hexagonal Cs3Ag3Bi2 in P-6m2; LDA; cell volume per atom: 35.4 Å³ per atom